DFT results

Cs₂HOCl, slab model of the (010) surface, approximately 9 Å thick, indexed in the ordered unit cell, with K on the outermost Cs sites; HISS; computed lowest direct band-gap energy E_dir 5.424 eV
MgCu₅ [P6/mmm, no. 191], neutral magnesium vacancy, periodic cell with 36 atoms; HSE06; near-Fermi-level density of states (DOS, window half-width ≈ 0.4 eV) 0.260 states/eV per atom